According to optB88-vdW on rev-vdW-DF2 geometries, an ordered monolayer of the sulfonic acid C10H5F17O3S (R-SO3H → RSO3* + H*, R = 1H,1H,2H,2H-perfluorodecyl, H* on a surface anion) on (-111) face of bare monoclinic HfO₂ (1-molecule cell, 2.29 molecules/nm²) (remark: this kind of calculation missed its lab check; such changes were mostly too negative) has a ΔWF upon coating (vacuum-level offset, band bending not included) of -0.35 eV.
According to B2GP-PLYP-D3(BJ)//ωB97X-D3(BJ), H atom loss on electron ionization of gaseous BH₂(AsH₃) leaving a rearranged BH(AsH₃)⁺ cation and 2 free electrons (remark: not checked against measurements; the neutral has a lower form) has a 0 K thermochemical threshold energy of 10.45 eV.
At the HSE06 on r2SCAN+rVV10 geometries level, Y- and Ta-codoped o-ZrO₂ (Pca2₁), Y at 6.25% and Ta at 6.25% of the cation sublattice ((001) film, biaxial strain ε = -2%, one quasi-random cation arrangement in a Zr₂₈Y₂Ta₂O₆₄ cell) (remark: not checked against measurements) shows a theoretical bandgap energy (counting any defect levels) of 5.28 eV.
According to binary-encounter-Bethe (BEB) theory on Hartree-Fock orbitals with an ωB97M-V threshold, gaseous AsH2(CF3) (name: (trifluoromethyl)arsine) (remark: not checked against measurements) has a total electron-impact ionization cross section Q_ion(100 eV) of 8.06 Å², a total electron-impact ionization cross section Q_ion(200 eV) of 6.95 Å², a total electron-impact ionization cross section Q_ion(500 eV) of 4.39 Å² and a total electron-impact ionization cross section Q_ion(1000 eV) of 2.75 Å².